Simulation summary

3C-SiC [F-43m], Sr_C, best-case growth conditions for incorporation, μ_Sr = -0.88 eV and μ_C = -0.41 eV with the elemental standard states as zero; r²SCAN with HSE06 band edges (remark: not converged with the cell's size; an unsure finite-size correction; not checked against measurements); defect formation energy of the +4 charge state for E_F at the valence band edge: 6.61 eV; defect formation energy of the +3 charge state for E_F at the valence band edge: 7.41 eV
BN [F-43m], O on N's site, in the growth that favours it most, with chemical potentials relative to the elements of -4.1 eV for O and -2.44 eV for N; r²SCAN with HSE06 band edges (remark: not checked against measurements); defect formation energy of the +1 charge state for E_F at the valence band edge: -1.48 eV; defect formation energy of the -1 charge state for E_F at the valence band edge: 9.57 eV; ΔH_f (E_F = E_VBM + E_g/2): 1.42 eV
GaAs, C_Ga, best-case growth conditions for incorporation, μ_C = 0 eV and μ_Ga = -0.9 eV with the elemental standard states as zero; r²SCAN with HSE06 band edges (remark: not checked against measurements); defect formation energy of the +1 charge state for E_F at the valence band edge: 3.37 eV; defect formation energy of the 0 charge state for E_F at the valence band edge: 4.28 eV; defect formation energy of the -1 charge state for E_F at the valence band edge: 5.51 eV; ΔH_f (E_F = E_VBM + E_g/2): 4.04 eV
cristobalite-like GeSe2 [I-42d], N_Se, best-case growth conditions for incorporation, μ_N = -1.03 eV and μ_Se = -0.42 eV with the elemental standard states as zero; r²SCAN+rVV10 with HSE06 band edges (remark: not checked against measurements); defect formation energy of the +1 charge state for E_F at the valence band edge: 3.17 eV; defect formation energy of the -1 charge state for E_F at the valence band edge: 3.63 eV; ΔH_f (E_F = E_VBM + E_g/2): 2.44 eV
CuAu-I Ga0.5Al0.5As, C_As, chemically ordered alloy, growth conditions giving the lowest formation energy, Δμ(C) = 0 eV, Δμ(As) = -0.86 eV with respect to elemental C and As; r²SCAN with HSE06 band edges + a hydrogenic model with r²SCAN's band mass (remark: not checked against measurements); defect formation energy of the 0 charge state for E_F at the valence band edge: 2.14 eV
GaAl7N8 [Cm], Cl on N's site, an ordered alloy, on the 4b site with 3 Al + 1 Ga neighbours at a mean 1.90 Å, with the pure elements as reservoirs; HSE (remark: not checked against measurements); defect formation energy of the +1 charge state for E_F at the valence band edge: 2.43 eV
ordered Ge0.25Si0.75 [P-4m2], Zn_i, alloy with ordered site occupancies, growth conditions best suited to forming the defect, μ_Zn − μ_Zn(elemental) = 0 eV; r²SCAN with HSE06 band edges (remark: a lower state may be missing; not checked against measurements); defect formation energy of the +2 charge state for E_F at the valence band edge: 1.75 eV; defect formation energy of the +1 charge state for E_F at the valence band edge: 1.91 eV; defect formation energy of the 0 charge state for E_F at the valence band edge: 2.38 eV; ΔH_f (E_F = E_VBM + E_g/2): 2.38 eV
2H-MoTe2 [P63/mmc], W on Mo's site, in the growth that favours it most, with chemical potentials relative to the elements of 0 eV for W and -0.58 eV for Mo; r²SCAN+rVV10 with HSE06 band edges (remark: not checked against measurements); defect formation energy of the 0 charge state for E_F at the valence band edge: 0.07 eV; ΔH_f (E_F = E_VBM + E_g/2): 0.07 eV